Computed values

r²SCAN+U run on Mn3Fe(PO4)4 in #6 finished: bulk over shear modulus = 1.32, longitudinal sound speed = 5.44 km/s, transverse sound speed = 3.34 km/s, mean sound speed = 3.69 km/s, Debye temperature = 487 K, minimum lattice thermal conductivity = 1.3 W/(m K)
DFT (r2SCAN) run on Na2Er2B2TeO10 in #14 finished: bulk over shear modulus = 2.23, longitudinal sound speed = 5.63 km/s, transverse sound speed = 2.98 km/s, mean sound speed = 3.34 km/s, Debye temperature = 436 K, minimum lattice thermal conductivity = 1.2 W/(m K)
DFT (r2SCAN) run on Mg3TiPd4 in #123 (remark: metallic, and in good metals electrons carry most of the heat) finished: bulk over shear modulus = 4.88, longitudinal sound speed = 4.31 km/s, transverse sound speed = 1.73 km/s, mean sound speed = 1.96 km/s, Debye temperature = 232 K, minimum lattice thermal conductivity = 0.68 W/(m K)
DFT (r2SCAN) run on PdAuF6 in #14 finished: bulk over shear modulus = 2.76, longitudinal sound speed = 2.73 km/s, transverse sound speed = 1.35 km/s, mean sound speed = 1.51 km/s, Debye temperature = 187 K, minimum lattice thermal conductivity = 0.52 W/(m K)